PBEsol on HSE06 geometries run on ZrSiO₄ (zirconium(IV) silicate) (I4₁/amd), point defect Hᵢ, charge 0, spin 1/2, about C1 symmetry, nucleus: Zr with 8 O at 2.16 to 2.34 Å and 1 H at 2.53 Å, with the most spin (remark: this charge is never the stable one) finished: atomic spin population (Voronoi partitioning) = 0.501 electrons
DD-PBE0 on HSE06 geometries run on monoclinic zirconium(IV) oxide (P2₁/c), point defect Os(Zr), charge 0, spin 1, about C1 symmetry, nucleus: Os with 6 O at 1.92 to 2.15 Å, part of the defect and with the most spin finished: atomic spin population (Voronoi partitioning) = 1.508 electrons
r2SCAN on HSE06 geometries run on monoclinic hafnium(IV) oxide (P2₁/c), S(O)–Mg(Hf) pair, charge +1, spin 1/2, on the O site with 3 Hf at a mean 2.08 Å, about C1 symmetry, nucleus: Mg with 6 O at 2.00 to 2.47 Å and 1 S at 2.43 Å, part of the defect, 2.43 Å from the atom with the most spin (remark: this charge is never the stable one) finished: atomic spin population (Voronoi partitioning) = -0.002 electrons
hybrid DFT (HSE06) run on β-Si3N4 (P63/m), vanadium (V, which isn't a vacancy) on Si's site, charge 0, spin 1/2, about Cs symmetry, nucleus: Si with 4 N at 1.72 to 1.74 Å, 3.05 Å from the atom with the most spin, mean of 2 alike finished: atomic spin population (Voronoi partitioning) = 0.005 electrons, s-projected spin magnetization within the atom's PAW sphere = 0.002 electrons, integrated p spin density inside the atomic PAW sphere = 0.002 electrons, atomic d spin population ρd (PAW sphere) = 0.001 electrons